Relaxed structures from a DFT study of an adlayer of N(CH3)2 on Al-terminated D023-ZrAl3(110)

They can include metastable forms and reference structures, such as a clean host or a free molecule. Learned potentials proposed many of the starting structures, and made any amorphous part.

A slab (Al66C12H36N6Zr18), relaxed in rev-vdW-DF2 with the first 48 atoms held:
138
Lattice="12.1265 0 0 -0.2084 12.1247 0 0 0 27.5" pbc="T T F"
Al 6.063 0 6
Al 0.993 1.01 6
Al 8.05 2.021 6
Al 2.979 3.031 6
Al 10.036 4.042 6
Al 4.966 5.052 6
Al -0.104 6.062 6
Al 6.952 7.073 6
Al 1.882 8.083 6
Al 8.938 9.094 6
Al 3.869 10.104 6
Al 10.925 11.114 6
Al 3.529 0.505 7.417
Zr 10.662 1.439 7.417
Zr 5.437 2.602 7.417
Al 0.444 3.537 7.417
Al 7.502 4.546 7.417
Zr 2.508 5.481 7.417
Zr 9.41 6.644 7.417
Al 4.416 7.579 7.417
Al 11.474 8.588 7.417
Zr 6.481 9.523 7.417
Zr 1.256 10.685 7.417
Al 8.389 11.62 7.417
Al 6.063 0 8.834
Al 0.993 1.01 8.834
Al 8.05 2.021 8.834
Al 2.979 3.031 8.834
Al 10.036 4.042 8.834
Al 4.966 5.052 8.834
Al -0.104 6.062 8.834
Al 6.952 7.073 8.834
Al 1.882 8.083 8.834
Al 8.938 9.094 8.834
Al 3.869 10.104 8.834
Al 10.925 11.114 8.834
Zr 3.451 0.581 10.25
Al 10.584 1.516 10.25
Al 5.515 2.525 10.25
Zr 0.522 3.46 10.25
Zr 7.423 4.623 10.25
Al 2.43 5.558 10.25
Al 9.488 6.567 10.25
Zr 4.495 7.502 10.25
Zr 11.396 8.665 10.25
Al 6.403 9.599 10.25
Al 1.334 10.608 10.25
Zr 8.467 11.543 10.25
Al 8.049 2.012 11.548
Al 12.015 6.061 11.545
Al 3.868 10.101 11.539
Al 1.878 8.086 11.575
Al 6.06 0.002 11.676
Al 1.008 1.024 11.745
Al 2.964 3.026 11.712
Al 10.031 4.035 11.688
Al 4.985 5.066 11.712
Al 6.944 7.06 11.714
Al 8.941 9.109 11.708
Al 10.91 11.102 11.739
Zr 5.45 2.61 13.041
Zr 2.498 5.504 13.018
Zr 9.421 6.655 13.038
Zr 6.457 9.523 13.024
Zr 1.261 10.685 13.017
Zr 10.689 1.401 13.108
Al 0.438 3.531 13.292
Al 7.464 4.621 13.309
Al 4.479 7.511 13.264
Al 11.402 8.693 13.344
Al 8.385 11.58 13.309
Al 3.466 0.58 13.364
Al 3.859 10.083 14.136
Al 8.061 2.035 14.155
Al -0.094 6.115 14.159
Al 1.888 8.091 14.202
Al 3.028 3.13 14.534
Al 8.85 9.053 14.547
Al 6.02 0.009 14.566
Al 10.013 4.054 14.593
Al 4.943 5.053 14.576
Al 6.96 7.094 14.599
Al 0.911 1.074 14.929
Al 10.943 11.175 14.918
N 5.899 6.103 16.001
N 2.031 2.358 16.056
N 9.733 9.991 16.053
H 1.712 10.416 16.092
H 0.411 3.744 16.199
H 4.379 7.582 16.185
H 7.445 4.677 16.318
H 8.157 11.413 16.279
N 0.146 11.832 16.326
N 5.935 0.016 16.427
H 11.255 8.531 16.369
H 3.633 1.008 16.486
N 9.988 4.175 16.452
H 10.731 6.143 16.532
H 5.047 10.154 16.625
H 6.588 2.008 16.653
H 9.229 2.241 16.797
C 1.265 3.394 16.794
C 5.01 6.95 16.827
C 6.718 5.261 16.9
C 10.435 9.015 16.92
C 8.704 10.67 16.876
C 1.158 10.917 16.897
C 3.03 1.781 16.986
H 1.91 4.262 17.03
H 10.998 1.035 17.054
C 10.404 5.336 17.206
H 7.97 9.931 17.246
C 5.279 11.036 17.245
C 6.374 1.115 17.261
H 3.72 2.573 17.336
H 9.735 8.231 17.263
C 11.78 0.37 17.445
C 9.517 3.148 17.352
H 6.078 4.571 17.481
H 4.351 6.323 17.456
H 5.606 7.603 17.49
H 0.689 10.143 17.525
H 1.88 11.462 17.526
H 7.276 5.894 17.614
H 0.88 2.986 17.743
H 7.292 0.862 17.838
H 9.581 5.743 17.834
H 10.844 9.513 17.815
H 9.155 11.165 17.751
H 4.368 11.294 17.831
H 2.54 1.356 17.878
H 8.631 3.479 17.938
H 11.243 5.102 17.899
H 5.605 1.396 18.012
H 6.046 10.726 17.988
H 0.351 0.966 18.058
H 10.29 2.867 18.099
H 11.107 11.754 18.118

A slab (Al66C12H36N6Zr18), relaxed in rev-vdW-DF2 with the first 48 atoms held:
138
Lattice="12.1265 0 0 -0.2084 12.1247 0 0 0 27.5" pbc="T T F"
Al 6.063 0 6
Al 0.993 1.01 6
Al 8.05 2.021 6
Al 2.979 3.031 6
Al 10.036 4.042 6
Al 4.966 5.052 6
Al -0.104 6.062 6
Al 6.952 7.073 6
Al 1.882 8.083 6
Al 8.938 9.094 6
Al 3.869 10.104 6
Al 10.925 11.114 6
Al 3.529 0.505 7.417
Zr 10.662 1.439 7.417
Zr 5.437 2.602 7.417
Al 0.444 3.537 7.417
Al 7.502 4.546 7.417
Zr 2.508 5.481 7.417
Zr 9.41 6.644 7.417
Al 4.416 7.579 7.417
Al 11.474 8.588 7.417
Zr 6.481 9.523 7.417
Zr 1.256 10.685 7.417
Al 8.389 11.62 7.417
Al 6.063 0 8.834
Al 0.993 1.01 8.834
Al 8.05 2.021 8.834
Al 2.979 3.031 8.834
Al 10.036 4.042 8.834
Al 4.966 5.052 8.834
Al -0.104 6.062 8.834
Al 6.952 7.073 8.834
Al 1.882 8.083 8.834
Al 8.938 9.094 8.834
Al 3.869 10.104 8.834
Al 10.925 11.114 8.834
Zr 3.451 0.581 10.25
Al 10.584 1.516 10.25
Al 5.515 2.525 10.25
Zr 0.522 3.46 10.25
Zr 7.423 4.623 10.25
Al 2.43 5.558 10.25
Al 9.488 6.567 10.25
Zr 4.495 7.502 10.25
Zr 11.396 8.665 10.25
Al 6.403 9.599 10.25
Al 1.334 10.608 10.25
Zr 8.467 11.543 10.25
Al 6.084 0.02 11.61
Al 8.05 2.009 11.623
Al 10.037 4.034 11.612
Al -0.087 6.083 11.618
Al 1.871 8.081 11.617
Al 1.014 1.017 11.7
Al 2.972 3.018 11.7
Al 4.976 5.064 11.696
Al 6.918 7.055 11.706
Al 8.912 9.074 11.665
Al 3.858 10.105 11.674
Al 10.922 11.108 11.72
Zr 5.436 2.618 12.984
Zr 2.527 5.479 12.986
Zr 9.401 6.611 13.03
Zr 6.447 9.547 13.04
Zr 10.703 1.431 13.066
Zr 1.249 10.692 13.06
Al 3.545 0.516 13.304
Al 0.51 3.512 13.285
Al 7.454 4.568 13.29
Al 4.406 7.575 13.32
Al 11.366 8.668 13.287
Al 8.495 11.54 13.296
Al 6.144 0.019 14.348
Al 8.105 2.006 14.34
Al 10.045 4.02 14.279
Al 12.004 6.044 14.333
Al 1.768 8.106 14.352
Al 8.879 9.049 14.414
Al 3.033 3.085 14.548
Al 6.959 7.122 14.545
Al 1.044 0.999 14.558
Al 4.961 5.039 14.564
Al 3.846 10.107 14.594
Al 10.92 11.063 14.817
N 7.155 1.015 15.834
N 0.782 7.069 15.83
N 2.024 2.076 15.969
N 6.003 6.075 15.966
H 11.316 8.445 16.059
H 8.382 11.601 16.074
H 5.695 2.525 16.162
H 0.526 3.574 16.18
H 7.538 4.615 16.186
H 2.348 5.669 16.157
H 3.529 0.601 16.308
H 4.513 7.568 16.298
N 3.841 10.126 16.454
C 8.072 0.229 16.677
C 6.371 1.875 16.739
C 1.653 6.297 16.736
C 11.942 7.793 16.676
H 1.748 9.997 16.654
H 5.93 10.255 16.674
N 10.803 10.922 16.675
C 1.159 2.933 16.81
C 6.93 5.287 16.808
C 2.916 1.318 16.875
C 5.176 6.903 16.871
H 9.301 9.432 16.854
H 0.372 0.245 16.964
H 8.838 0.883 17.137
H 11.288 7.077 17.209
H 7.048 2.504 17.343
C 2.659 9.994 17.273
C 5.012 10.3 17.281
H 5.775 1.259 17.434
H 3.577 2.012 17.423
H 1.042 5.653 17.391
H 7.611 5.958 17.363
H 2.235 6.977 17.38
H 0.335 8.415 17.424
H 0.504 2.322 17.455
H 1.781 3.569 17.462
H 6.364 4.688 17.542
H 4.568 6.26 17.532
H 5.826 7.527 17.508
C 9.935 10.09 17.477
H 7.309 11.849 17.485
C 11.564 11.785 17.546
H 2.325 0.76 17.619
H 4.993 11.271 17.827
H 2.676 9.057 17.877
H 2.569 10.822 18.006
H 11.128 0.377 18.104
H 5.087 9.515 18.063
H 9.253 10.689 18.115
H 10.511 9.436 18.166
H 0.01 11.208 18.305

A slab (Al66C12H36N6Zr18), relaxed in rev-vdW-DF2 with the first 48 atoms held:
138
Lattice="12.1265 0 0 -0.2084 12.1247 0 0 0 27.5" pbc="T T F"
Al 6.063 0 6
Al 0.993 1.01 6
Al 8.05 2.021 6
Al 2.979 3.031 6
Al 10.036 4.042 6
Al 4.966 5.052 6
Al -0.104 6.062 6
Al 6.952 7.073 6
Al 1.882 8.083 6
Al 8.938 9.094 6
Al 3.869 10.104 6
Al 10.925 11.114 6
Al 3.529 0.505 7.417
Zr 10.662 1.439 7.417
Zr 5.437 2.602 7.417
Al 0.444 3.537 7.417
Al 7.502 4.546 7.417
Zr 2.508 5.481 7.417
Zr 9.41 6.644 7.417
Al 4.416 7.579 7.417
Al 11.474 8.588 7.417
Zr 6.481 9.523 7.417
Zr 1.256 10.685 7.417
Al 8.389 11.62 7.417
Al 6.063 0 8.834
Al 0.993 1.01 8.834
Al 8.05 2.021 8.834
Al 2.979 3.031 8.834
Al 10.036 4.042 8.834
Al 4.966 5.052 8.834
Al -0.104 6.062 8.834
Al 6.952 7.073 8.834
Al 1.882 8.083 8.834
Al 8.938 9.094 8.834
Al 3.869 10.104 8.834
Al 10.925 11.114 8.834
Zr 3.451 0.581 10.25
Al 10.584 1.516 10.25
Al 5.515 2.525 10.25
Zr 0.522 3.46 10.25
Zr 7.423 4.623 10.25
Al 2.43 5.558 10.25
Al 9.488 6.567 10.25
Zr 4.495 7.502 10.25
Zr 11.396 8.665 10.25
Al 6.403 9.599 10.25
Al 1.334 10.608 10.25
Zr 8.467 11.543 10.25
Al 8.052 2.024 11.534
Al -0.097 6.074 11.616
Al 1.853 8.062 11.609
Al 3.857 10.1 11.556
Al 6.057 0.002 11.667
Al 1.005 1.026 11.729
Al 2.973 3.007 11.711
Al 10.036 4.053 11.689
Al 4.992 5.054 11.708
Al 6.951 7.058 11.709
Al 8.943 9.11 11.712
Al 10.909 11.105 11.722
Zr 10.651 1.438 13.049
Zr 5.451 2.601 13.04
Zr 2.534 5.442 12.987
Zr 6.446 9.517 13.013
Zr 9.432 6.674 13.06
Zr 1.255 10.675 13.053
Al 8.381 11.593 13.24
Al 3.514 0.529 13.285
Al 0.449 3.543 13.334
Al 7.491 4.608 13.289
Al 4.488 7.478 13.287
Al 11.406 8.682 13.282
Al 8.049 2.039 14.135
Al 3.86 10.07 14.175
Al 1.987 8.056 14.298
Al -0.09 6.237 14.374
Al 0.929 0.979 14.583
Al 3.018 3.01 14.586
Al 10.035 4.083 14.589
Al 4.957 5.023 14.593
Al 7.002 7.081 14.582
Al 8.79 9.162 14.564
Al 10.937 11.097 14.641
Al 5.84 12.11 14.559
N 1.133 7.187 15.876
N 1.974 1.968 15.975
H 2.152 5.321 15.971
N 5.985 6.067 15.996
N 9.69 10.212 16.014
H 8.565 12.022 16.023
H 3.55 0.546 16.213
H 0.411 3.388 16.305
H 7.491 4.579 16.265
H 4.528 7.593 16.272
H 0.382 9.114 16.363
N 5.758 12.106 16.416
N 10.028 4.058 16.451
H 6.542 1.996 16.631
H 9.541 2.018 16.621
C 1.794 6.116 16.642
H 10.513 8.337 16.563
H 5.194 10.085 16.605
H 10.537 6.086 16.694
C 8.93 11.263 16.725
C 2.807 1.081 16.82
C 1.094 2.743 16.877
C 6.813 5.201 16.866
C 5.226 6.988 16.868
C 0.835 8.246 16.858
C 10.068 9.217 17.038
C 6.314 1.113 17.248
H 2.653 6.51 17.207
H 8.064 10.825 17.246
C 5.361 10.978 17.229
H 2.173 0.345 17.349
C 9.687 2.905 17.255
C 10.329 5.187 17.298
H 1.781 8.586 17.325
H 1.085 5.681 17.368
H 5.915 7.672 17.398
H 0.482 2.054 17.487
H 6.17 4.546 17.483
H 7.425 5.821 17.545
H 9.581 11.754 17.472
H 3.343 1.68 17.577
H 1.697 3.36 17.566
H 4.662 6.42 17.629
H 9.16 8.886 17.578
H 0.179 7.878 17.665
H 8.757 3.068 17.844
H 10.767 9.641 17.779
H 4.427 11.18 17.8
H 7.197 0.901 17.89
H 5.489 1.393 17.938
H 10.484 2.663 17.992
H 11.209 4.99 17.952
H 9.491 5.437 17.983
H 6.133 10.713 17.986

A slab (Al66C14H42N7Zr18), relaxed in rev-vdW-DF2 with the first 48 atoms held:
147
Lattice="12.1265 0 0 -0.2084 12.1247 0 0 0 27.5" pbc="T T F"
Al 6.063 0 6
Al 0.993 1.01 6
Al 8.05 2.021 6
Al 2.979 3.031 6
Al 10.036 4.042 6
Al 4.966 5.052 6
Al -0.104 6.062 6
Al 6.952 7.073 6
Al 1.882 8.083 6
Al 8.938 9.094 6
Al 3.869 10.104 6
Al 10.925 11.114 6
Al 3.529 0.505 7.417
Zr 10.662 1.439 7.417
Zr 5.437 2.602 7.417
Al 0.444 3.537 7.417
Al 7.502 4.546 7.417
Zr 2.508 5.481 7.417
Zr 9.41 6.644 7.417
Al 4.416 7.579 7.417
Al 11.474 8.588 7.417
Zr 6.481 9.523 7.417
Zr 1.256 10.685 7.417
Al 8.389 11.62 7.417
Al 6.063 0 8.834
Al 0.993 1.01 8.834
Al 8.05 2.021 8.834
Al 2.979 3.031 8.834
Al 10.036 4.042 8.834
Al 4.966 5.052 8.834
Al -0.104 6.062 8.834
Al 6.952 7.073 8.834
Al 1.882 8.083 8.834
Al 8.938 9.094 8.834
Al 3.869 10.104 8.834
Al 10.925 11.114 8.834
Zr 3.451 0.581 10.25
Al 10.584 1.516 10.25
Al 5.515 2.525 10.25
Zr 0.522 3.46 10.25
Zr 7.423 4.623 10.25
Al 2.43 5.558 10.25
Al 9.488 6.567 10.25
Zr 4.495 7.502 10.25
Zr 11.396 8.665 10.25
Al 6.403 9.599 10.25
Al 1.334 10.608 10.25
Zr 8.467 11.543 10.25
Al 8.051 2.013 11.541
Al -0.104 6.063 11.524
Al 3.866 10.111 11.542
Al 6.063 0 11.667
Al 1.003 1.023 11.727
Al 2.969 3.019 11.709
Al 10.035 4.036 11.685
Al 4.981 5.067 11.711
Al 6.937 7.058 11.712
Al 1.882 8.089 11.686
Al 8.948 9.106 11.709
Al 10.915 11.101 11.727
Zr 10.666 1.415 13.043
Zr 5.462 2.605 13.026
Zr 2.492 5.486 13.016
Zr 9.426 6.639 13.017
Zr 6.455 9.52 13.026
Zr 1.253 10.708 13.041
Al 3.507 0.562 13.33
Al 0.455 3.484 13.327
Al 7.478 4.602 13.277
Al 4.44 7.523 13.277
Al 11.461 8.645 13.334
Al 8.407 11.565 13.326
Al 8.07 2.029 14.144
Al -0.104 6.063 14.116
Al 3.847 10.097 14.145
Al 3.073 3.115 14.523
Al 8.844 9.012 14.524
Al 6.061 0.001 14.565
Al 10.008 4.043 14.616
Al 4.932 5.055 14.562
Al 6.986 7.069 14.563
Al 1.909 8.079 14.617
Al 1.007 1.034 14.855
Al 10.904 11.102 14.858
N 2.124 2.269 16.032
N 5.959 6.061 15.953
N 9.783 9.868 16.033
H 0.559 3.71 16.248
H 7.455 4.581 16.203
H 4.467 7.543 16.2
N -0.197 12.117 16.24
H 11.35 8.432 16.261
N 6.059 0.005 16.428
H 3.68 0.852 16.42
H 8.224 11.285 16.41
H 10.995 1.744 16.495
N 9.947 4.141 16.483
N 1.968 7.978 16.484
H 0.948 10.359 16.46
H 6.569 2.038 16.649
H 10.87 6.028 16.569
H 1.012 6.107 16.57
H 5.343 10.097 16.655
H 8.936 2.327 16.847
C 1.421 3.321 16.809
C 6.784 5.195 16.816
C 5.133 6.926 16.814
C 10.487 8.824 16.818
C 3.134 1.659 16.929
H 3.009 9.774 16.853
C 8.768 10.48 16.923
H 2.11 4.156 17.027
H 9.8 7.989 17.043
C 11.372 0.91 17.1
C 0.587 11.192 17.077
H 3.872 2.423 17.238
C 10.454 5.262 17.239
C 1.44 6.866 17.24
H 8.03 9.716 17.232
C 6.428 1.131 17.256
C 5.481 11.007 17.259
C 9.314 3.208 17.386
H 6.142 4.537 17.43
H 5.773 7.581 17.434
C 2.613 8.9 17.391
H 7.401 5.808 17.497
H 4.51 6.312 17.491
H 1.453 11.688 17.541
H 10.518 0.409 17.581
H 7.367 0.938 17.822
H 2.66 1.272 17.846
H 1.064 2.921 17.771
H 9.659 5.749 17.846
H 2.227 6.366 17.848
H 10.843 9.232 17.778
H 9.238 10.871 17.842
H 4.54 11.2 17.822
H 12.011 1.313 17.902
H 8.459 3.663 17.927
H 3.458 8.431 17.936
H -0.035 10.786 17.892
H 5.653 1.354 18.02
H 11.25 4.956 17.953
H 0.649 7.186 17.954
H 6.254 10.788 18.026
H 10.014 2.856 18.175
H 1.916 9.264 18.176

A slab (Al66C14H42N7Zr18), relaxed in rev-vdW-DF2 with the first 48 atoms held:
147
Lattice="12.1265 0 0 -0.2084 12.1247 0 0 0 27.5" pbc="T T F"
Al 6.063 0 6
Al 0.993 1.01 6
Al 8.05 2.021 6
Al 2.979 3.031 6
Al 10.036 4.042 6
Al 4.966 5.052 6
Al -0.104 6.062 6
Al 6.952 7.073 6
Al 1.882 8.083 6
Al 8.938 9.094 6
Al 3.869 10.104 6
Al 10.925 11.114 6
Al 3.529 0.505 7.417
Zr 10.662 1.439 7.417
Zr 5.437 2.602 7.417
Al 0.444 3.537 7.417
Al 7.502 4.546 7.417
Zr 2.508 5.481 7.417
Zr 9.41 6.644 7.417
Al 4.416 7.579 7.417
Al 11.474 8.588 7.417
Zr 6.481 9.523 7.417
Zr 1.256 10.685 7.417
Al 8.389 11.62 7.417
Al 6.063 0 8.834
Al 0.993 1.01 8.834
Al 8.05 2.021 8.834
Al 2.979 3.031 8.834
Al 10.036 4.042 8.834
Al 4.966 5.052 8.834
Al -0.104 6.062 8.834
Al 6.952 7.073 8.834
Al 1.882 8.083 8.834
Al 8.938 9.094 8.834
Al 3.869 10.104 8.834
Al 10.925 11.114 8.834
Zr 3.451 0.581 10.25
Al 10.584 1.516 10.25
Al 5.515 2.525 10.25
Zr 0.522 3.46 10.25
Zr 7.423 4.623 10.25
Al 2.43 5.558 10.25
Al 9.488 6.567 10.25
Zr 4.495 7.502 10.25
Zr 11.396 8.665 10.25
Al 6.403 9.599 10.25
Al 1.334 10.608 10.25
Zr 8.467 11.543 10.25
Al 8.052 2.013 11.542
Al -0.104 6.062 11.524
Al 3.866 10.111 11.541
Al 6.063 0 11.667
Al 1.003 1.024 11.727
Al 2.969 3.019 11.709
Al 10.036 4.036 11.685
Al 4.981 5.067 11.712
Al 6.937 7.058 11.711
Al 1.882 8.089 11.685
Al 8.949 9.106 11.709
Al 10.915 11.102 11.727
Zr 10.666 1.416 13.042
Zr 5.463 2.605 13.026
Zr 2.492 5.486 13.017
Zr 9.427 6.639 13.016
Zr 6.456 9.52 13.025
Zr 1.252 10.71 13.042
Al 3.509 0.561 13.328
Al 0.456 3.482 13.331
Al 7.479 4.603 13.276
Al 4.44 7.523 13.277
Al 11.462 8.644 13.33
Al 8.409 11.565 13.328
Al 8.071 2.03 14.145
Al -0.103 6.064 14.116
Al 3.849 10.098 14.144
Al 3.074 3.114 14.524
Al 8.844 9.012 14.523
Al 6.063 0.001 14.566
Al 10.01 4.047 14.616
Al 4.933 5.055 14.563
Al 6.986 7.07 14.562
Al 1.91 8.082 14.615
Al 1.01 1.028 14.857
Al 10.906 11.097 14.856
N 2.129 2.262 16.032
N 5.96 6.062 15.953
N 9.788 9.862 16.032
N 12.123 0.002 16.24
H 7.456 4.583 16.201
H 4.458 7.535 16.203
H 0.567 3.704 16.253
H 11.348 8.418 16.252
N 6.064 0.002 16.428
H 3.686 0.843 16.414
H 8.232 11.281 16.415
H 10.99 1.765 16.476
N 9.953 4.148 16.483
N 1.973 7.987 16.482
H 0.917 10.362 16.483
H 10.901 6.022 16.568
H 1.042 6.105 16.573
H 6.572 2.035 16.652
H 5.349 10.093 16.652
C 1.427 3.311 16.813
C 6.79 5.2 16.815
C 5.135 6.927 16.816
C 10.488 8.811 16.812
H 2.99 9.799 16.841
C 3.139 1.649 16.927
H 8.922 2.346 16.853
C 8.777 10.475 16.927
H 2.117 4.145 17.036
H 9.797 7.978 17.033
C 11.35 0.927 17.087
C 0.556 11.202 17.091
H 3.877 2.412 17.24
C 10.477 5.261 17.238
C 1.462 6.87 17.241
H 8.039 9.712 17.237
C 6.433 1.127 17.258
C 5.487 11.002 17.258
C 9.313 3.222 17.39
H 6.151 4.544 17.436
H 5.775 7.591 17.425
C 2.612 8.919 17.383
H 7.412 5.816 17.49
H 4.523 6.313 17.502
H 10.483 0.434 17.552
H 1.421 11.695 17.56
H 7.373 0.934 17.822
H 2.664 1.257 17.842
H 1.068 2.908 17.773
H 9.69 5.758 17.848
H 2.256 6.382 17.848
H 10.847 9.213 17.773
H 9.252 10.864 17.843
H 4.546 11.194 17.822
H 11.979 1.325 17.899
H 8.465 3.688 17.934
H 3.468 8.463 17.921
H -0.078 10.806 17.901
H 5.658 1.347 18.023
H 11.272 4.945 17.951
H 0.667 7.181 17.956
H 6.261 10.782 18.024
H 10.011 2.863 18.176
H 1.916 9.273 18.173

A slab (Al66C14H42N7Zr18), relaxed in rev-vdW-DF2 with the first 48 atoms held:
147
Lattice="12.1265 0 0 -0.2084 12.1247 0 0 0 27.5" pbc="T T F"
Al 6.063 0 6
Al 0.993 1.01 6
Al 8.05 2.021 6
Al 2.979 3.031 6
Al 10.036 4.042 6
Al 4.966 5.052 6
Al -0.104 6.062 6
Al 6.952 7.073 6
Al 1.882 8.083 6
Al 8.938 9.094 6
Al 3.869 10.104 6
Al 10.925 11.114 6
Al 3.529 0.505 7.417
Zr 10.662 1.439 7.417
Zr 5.437 2.602 7.417
Al 0.444 3.537 7.417
Al 7.502 4.546 7.417
Zr 2.508 5.481 7.417
Zr 9.41 6.644 7.417
Al 4.416 7.579 7.417
Al 11.474 8.588 7.417
Zr 6.481 9.523 7.417
Zr 1.256 10.685 7.417
Al 8.389 11.62 7.417
Al 6.063 0 8.834
Al 0.993 1.01 8.834
Al 8.05 2.021 8.834
Al 2.979 3.031 8.834
Al 10.036 4.042 8.834
Al 4.966 5.052 8.834
Al -0.104 6.062 8.834
Al 6.952 7.073 8.834
Al 1.882 8.083 8.834
Al 8.938 9.094 8.834
Al 3.869 10.104 8.834
Al 10.925 11.114 8.834
Zr 3.451 0.581 10.25
Al 10.584 1.516 10.25
Al 5.515 2.525 10.25
Zr 0.522 3.46 10.25
Zr 7.423 4.623 10.25
Al 2.43 5.558 10.25
Al 9.488 6.567 10.25
Zr 4.495 7.502 10.25
Zr 11.396 8.665 10.25
Al 6.403 9.599 10.25
Al 1.334 10.608 10.25
Zr 8.467 11.543 10.25
Al 8.033 1.996 11.603
Al 12.019 6.077 11.607
Al 1.857 8.066 11.602
Al 5.87 12.123 11.608
Al 1.021 1.039 11.713
Al 2.968 3.019 11.698
Al 10.034 4.052 11.67
Al 4.977 5.064 11.703
Al 6.936 7.057 11.703
Al 8.939 9.095 11.715
Al 3.879 10.102 11.669
Al 10.949 11.139 11.665
Zr 10.654 1.472 13.034
Zr 5.427 2.595 12.98
Zr 2.5 5.47 12.979
Zr 1.288 10.677 13.033
Zr 9.38 6.653 13.06
Zr 6.49 9.495 13.06
Al 3.536 0.511 13.306
Al 0.451 3.543 13.31
Al 7.48 4.539 13.298
Al 4.408 7.559 13.293
Al 11.365 8.694 13.282
Al 8.496 11.515 13.281
Al 8.056 1.97 14.324
Al 11.966 6.156 14.324
Al 1.831 8.085 14.324
Al 5.948 12.074 14.328
Al 10.98 11.172 14.421
Al 3.001 3.051 14.539
Al 4.897 4.985 14.525
Al 0.969 0.983 14.561
Al 10.031 4.059 14.584
Al 6.923 7.047 14.567
Al 3.883 10.101 14.58
Al 8.956 9.11 14.837
N 7.144 0.938 15.821
N 0.809 7.157 15.819
N 1.994 2.02 15.944
N 5.875 5.991 15.948
H 11.71 8.869 16.046
H 8.625 11.806 16.039
H 2.207 5.594 16.148
H 3.475 0.507 16.239
H 5.573 2.327 16.151
H 0.453 3.467 16.25
H 4.375 7.486 16.239
H 7.394 4.52 16.258
N 10.007 4.05 16.445
N 3.863 10.077 16.44
C 8.037 0.112 16.656
C 6.26 1.691 16.73
H 10.129 1.962 16.674
H 9.836 6.133 16.65
C 1.559 6.269 16.728
C -0.032 8.039 16.652
N 9.06 9.222 16.698
H 5.949 9.993 16.659
H 1.77 10.117 16.652
C 2.841 1.187 16.824
C 1.149 2.847 16.83
C 6.656 5.099 16.831
C 4.965 6.763 16.821
H 10.548 10.726 16.891
H 7.59 7.749 16.987
H 11.237 7.499 17.075
H 7.282 11.414 17.137
C 9.973 2.871 17.275
C 9.989 5.235 17.268
H 0.864 5.664 17.334
C 2.68 9.992 17.26
C 5.041 10.108 17.27
H 8.494 0.726 17.446
H 5.669 0.999 17.353
H 6.857 2.326 17.406
H 5.978 4.406 17.36
H 4.282 6.077 17.352
H 2.18 6.863 17.419
H 2.202 0.585 17.491
H 3.48 1.829 17.457
H 0.564 2.193 17.498
H 1.78 3.497 17.462
H 0.557 8.453 17.483
C 9.902 10.074 17.509
H 7.186 5.692 17.594
H 5.544 7.311 17.581
C 8.247 8.41 17.573
H 9.005 2.781 17.819
H 10.931 5.354 17.849
H 2.622 9.018 17.797
H 5.117 11.055 17.852
H 9.175 5.198 18.021
H 5.034 9.294 18.024
H 10.755 2.899 18.062
H 2.669 10.77 18.052
H 8.863 7.767 18.239
H 7.6 9.027 18.234
H 10.568 9.486 18.175
H 9.306 10.735 18.173
